First-principles data

cubic Ra$_2$MgRuO$_6$ in #225 by r2SCAN => formation enthalpy -2.27 eV/atom
orthorhombic FeAs$_4$ in #20 by r2SCAN => formation enthalpy -0.05 eV/atom
triclinic TlHg$_2$Cl$_4$ in #1 by r²SCAN+rVV10 => formation enthalpy -0.88 eV/atom
tetragonal AlPTe$_4$ in #112 by r²SCAN+rVV10 => formation enthalpy -0.13 eV/atom